formula & case & theory & remark & initial-state contribution to the Ga 1s binding energy shift from the average over Ga atoms in the defect-free film [eV] & initial-state Ga 1s core-level binding energy shift relative to the same atom in the defect-free structure [eV] \\
\hline
a-InGaZnO$_4$ (cooling rate 270 K/ps) & Ga atom (bonded to 5 O; 3.85 Å from the defect) at an O vacancy holding one H (charge +1; as H on metal; the missing O was bonded to 2 In and 2 Ga; nearest metals Ga at 1.9 Å, In at 2.2 Å, Ga at 2.6 Å, In at 2.8 Å and In at 3.5 Å) & r²SCAN & not checked against measurements; a learned potential made the glass; without the cell's charged background, about 0.2 eV higher per unit of positive charge; with the core hole its sign may differ & 0.07 & 0.14 \\